First-principles data

formula; space group; system; lab value; functional; formation enthalpy [eV/atom]
SnZrO3; P4mm; -; -; DFT (PBEsol); -2.49
YScO3 (yttrium scandate); P3m1, trigonal; -; -; r2SCAN meta-GGA; -3.80
KLiTa2S6; Cmmm, orthorhombic; -; -; r2SCAN meta-GGA; -1.09
LaBiLu2O6; Pm, monoclinic; -; -; DFT (PBE); -2.84
Cd2GaIn3O8; R-3m, rhombohedral; -; -; MACE-MPA-0 (machine-learned potential); -1.64
Eu3Pd4Ge2Si2; Immm, orthorhombic; -; -; PBE+U; -0.73
AlN (aluminum nitride); P-6m2, hexagonal; initial structure: P-6m2; AlN (P63mc): formation enthalpy -318 kJ/mol (298.15 K); r²SCAN+rVV10; -1.17
NiPd; R-3m, rhombohedral; -; -; SevenNet-l3i5 (machine-learned potential); 0.06